Computed values

[DFT (PBE)] CoNi3B2 (cobalt nickel boride) (space group Fmm2): volume per atom = 8.7 Å³ per atom
[DFT (PBEsol)] L11 CuNi (space group R-3m), neutral B at an interstitial site, 32-atom simulation cell: DOS within ~0.4 eV of EF = 0.797 states/eV per atom, DOS spin polarization near EF = -6.61 %, highest spin moment of any atom = 0.090 μB
[DFT (PBE)] Ga4Al2Se3S3, 2D sheet (remark: doubtful): me* = 0.26 m_e
[EAM (force field)] Ti4FeCo3 intermetallic (space group Im-3m): bulk modulus = 133 GPa
[DFT (r2SCAN)] SnGe2O6 (space group C2), neutral vacancy on the O sublattice (site 3 of 3), 36-atom simulation cell: average displacement of first-nearest-neighbor atoms away from the defect site = -0.242 Å, displacement d_max of the most displaced host atom = 0.325 Å
[HSE06@PBE] (10-10)-oriented Ga3PAs2 surface (space group P6_3mc), 6.8 Å thick: electron affinity (EA) = 3.54 eV
[PBE0@PBE] ordered Cd0.75Hg0.25Te (space group P-43m), substitutional Se on the Te site, 1 in every 16 substituted: calculated width of the largest electronic gap close to EF = 1.815 eV, calculated HOMO-LUMO energy gap ΔEHL = 1.815 eV [lab value: Cd0.75Hg0.25Te (alloy, F-43m): optical gap 1.15 eV (film, electrodeposited as x = 0.72, annealed at 300 C with Hg loss, optical absorption)]
[DFT (PBEsol)] Pt2Si (space group I4/mmm), Al substituting for Si, 1 in 8: cell parameter a = 3.957 Å, cell parameter along the c axis = 5.881 Å, average bond length at the dopant site (8 nearest neighbors) = 2.501 Å, lattice volume change on a per-atom basis = 0.267 %
[DFT (PBE)] monoclinic Nb6C5 (space group C2/m), (110) surface, 9.1 Å film: specific surface energy = 2.71 J m⁻²
[HSE06@PBE] rock-salt RbF (space group Fm-3m), (001) surface, 11.5 Å film: electron affinity (EA) = 0.66 eV
[r2SCAN+D4] MgZnO2 (space group C2/m): calculated width of the largest electronic gap close to EF = 2.748 eV, calculated HOMO-LUMO energy gap ΔEHL = 2.748 eV [lab value: Mg0.5Zn0.5O (alloy): band gap 4.5 eV (film, metastable solid solution)]
[DFT (PBEsol)] (010)-oriented ordered Hf0.5Ti0.5O2 surface (space group P2_12_12), 5.1 Å thick: average nearest-neighbor distance ⟨dNN⟩ = 1.856 Å, film thickness measured between the outermost atomic centers = 4.078 Å, shortest nearest-neighbor distance = 1.794 Å
[PET-OMAD-S (machine-learned potential)] (10-10)-oriented C14 Cr2Ta surface, 12.6 Å thick: specific surface energy = 3.22 J m⁻²
[DFT (PBE)] Si6GeC3Sn2 (space group Cm) (remark: doubtful): DOS within ~0.4 eV of EF = 0.108 states/eV per atom
[PBE+D3] (11-20)-oriented 2H-gallium antimonide surface, 12.8 Å thick (remark: doubtful: it includes the strain energy of another functional's geometry): specific surface energy = 0.55 J m⁻²
[DFT (PBE)] zinc-blende GaN (space group F-43m): calculated bandgap energy = 1.88 eV [lab value: band gap 3.3 eV (zincblende, 0 K, direct)]
[hybrid DFT (HSE06)] (010)-oriented In3AsSb2 surface (space group Imm2), 20.3 Å thick: ionization energy = 4.92 eV
[WC] AlInBN3 (space group Cm): calculated width of the largest electronic gap close to EF = 0.722 eV, calculated HOMO-LUMO energy gap ΔEHL = 0.722 eV
[DFT (r2SCAN)] ThCr2Si2-type Ru2BaAs2 (space group I4/mmm): DOS within ~0.4 eV of EF = 0.363 states/eV per atom
[DFT (PBEsol)] Ga2PN (space group P-4m2): ΔE_mix vs. F-43m GaP and F-43m GaN = 233.2 meV per atom
[DFT (PBEsol)] nickel orthotellurate (space group R3), substitutional N on the O site (site 2 of 2), 1 in every 24 substituted (remark: not the ground state): substitutional energy = 2.75 eV
[rSCAN] PbSi5GeC5 (space group Cm) (remark: doubtful: it includes the strain energy of another functional's geometry): ΔE_mix vs. Cm PbSi5Ge6 and Cm PbSi5C6 = 293.4 meV per atom
[DFT (r2SCAN)] RuNiAl2 intermetallic (space group P4/mmm), (110) surface plane, 4.2 Å thick: DOS within ~0.2 eV of EF = 0.740 states/eV per atom
[DFT (PBEsol)] Fe4Co intermetallic (space group C2/m), (100) surface plane, 17.1 Å thick (remark: doubtful): DOS within ~0.2 eV of EF = 0.748 states/eV per atom
[PBE+D3(BJ)] Mo2SSeTe2 (space group P3m1), neutral Se antisite on the Te site (site 2 of 2), supercell size: 24 atoms, reference: pure elements: formation energy = -0.68 eV
[MACE-MPA-0 (machine-learned potential)] FeTi2S4 (iron titanium sulfide) (space group C2/m), (001) surface plane, 5.1 Å thick: specific surface energy = 1.19 J m⁻²
[rVV10] MnZnCl4 (manganese zinc chloride) (space group C2/m), 2D sheet, 2-layer-thick film: mh* (harmonic average over directions) = 1.443 m_e, highest spin moment of any atom = 4.352 μB
[DFT (PBEsol)] (001)-oriented rock salt zirconium monocarbide surface (space group Fm-3m), 18.8 Å thick: DOS within ~0.2 eV of EF = 0.139 states/eV per atom
[DFT (PBE)] (001)-oriented CrB-type nickel monoboride surface, 7.4 Å thick: vacuum work function = 5.06 eV
[DFT (PBEsol)] (100)-oriented CsCNO surface (space group Pnma), 11.7 Å thick: electron affinity (EA) = 1.43 eV
[vdW-DF-C09] Ti2OSSe (space group P-6m2), neutral vacancy on the S sublattice (6-fold site), 30-atom simulation cell: DOS within ~0.4 eV of EF = 0.715 states/eV per atom
[PET-OMat-S (machine-learned potential)] (11-20)-oriented Al2AsBi surface (space group R3m), 4.3 Å thick: specific surface energy = 0.36 J m⁻²